- yttrium ruthenium boride YRu3B2 (space group P6/mmm): r²SCAN density 8.76 g/cm^3, crystal binding energy relative to isolated atoms 6.40 eV atom⁻¹, DOS at the Fermi level 0.599 per eV per atom
- Nb4Ni5Sn5 intermetallic (space group I-4), (1 1 0)-oriented surface, no spin: r²SCAN ionisation energy 4.5 eV
- Cu5Au4Al intermetallic (space group P-1): r²SCAN formation enthalpy -0.1 eV atom⁻¹
- radium zirconium oxide Ra4ZrO6 (space group R-3c): r²SCAN magnetic moment 0.0 μB/atom
- Th3P4-type Hf3N4: r²SCANh formation enthalpy -1.8 eV atom⁻¹
- La3Pd2Cu3 intermetallic (space group P-62m): r²SCAN+rVV10 formation enthalpy -0.4 eV atom⁻¹
- Sc8Ti9SnB36 (space group R-3m): r²SCAN B_0 218 GPa
- Ca3MgTe4 (space group Cmmm): r²SCAN+U ΔSCF, scaled to measurement estimated energy of the first Ce³⁺ 4f–5d absorption band 2.50 eV
- Zn8GeSi7Sb16 (space group I-4), (110) surface: r²SCAN E_surf 0.8 J m⁻²
- Ti5Os intermetallic (space group Cmmm), (1 0 0)-oriented surface: r²SCAN E_surf 2.2 J m⁻²
- PtPb2 intermetallic (space group I4/mcm), (1 1 0)-oriented surface: r²SCAN+rVV10 E_surf 0.6 J m⁻²
- Re2Al (space group I4/mmm): r²SCAN+rVV10 average volume per atom 14 Å³/atom
- magnesium iridium boride Mg3Ir5B2 (space group P4/mbm): r²SCAN calculated E_g 0.0 eV
- CaTaRh2 (space group P4/mmm): r²SCAN average volume per atom 18 Å³/atom
- calcium palladium arsenide Ca2Pd9As3 (space group C2/c), Cl in an interstitial position: r²SCAN Cl binding energy (one added atom) 0.00 eV, relaxation volume Ω_rel of an interstitial chlorine atom 34.0 Å3, change in the cell's net magnetic moment due to a single chlorine interstitial 0.00 μB
- Sr8Bi5As (space group I-4): r²SCAN+rVV10 B_0 34 GPa
- gallium tin telluride Ga2SnTe (space group I-42d): HSE06 with spin-orbit coupling where it matters, averaged at 300 K, over all directions avg. m_h* at the HSE06 level 0.37 m₀
- CsAsTe2 (space group C2/c): HSE06 calculated E_g^dir 1.18 eV
- Ag2GeS2Se (space group Cmc2_1): r²SCAN+rVV10 density 5.17 g/cm^3, energy above the convex hull of competing phases 19 meV per atom, crystal binding energy relative to isolated atoms 3.47 eV atom⁻¹
- gallium selenide GaSe2 (space group P-1): HSE06 calculated E_g^dir 1.34 eV, calculated SOC-corrected band gap 1.33 eV
- LiFe2P2 (space group I4/mmm): r²SCAN density 4.76 g/cm^3, energy above the convex hull of competing phases 66 meV per atom, crystal binding energy relative to isolated atoms 4.01 eV atom⁻¹, DOS at the Fermi level 0.34 per eV per atom
- CuGa2Te4 (space group I-42m): r²SCAN G-modulus 17 GPa, Young modulus 43 GPa
- palladium platinum antimonide Pd3Pt2Sb (space group Cmmm), (1 3 0)-oriented surface: r²SCAN work function 4.9 eV
- NiO4S (space group Cmcm): r²SCAN density 4.03 g/cm^3, energy above the convex hull of competing phases -97 meV per atom, crystal binding energy relative to isolated atoms 4.57 eV atom⁻¹ [experimental value: density 4.01 g/cm³ (orthorhombic (I), X-ray density, X-ray diffraction)]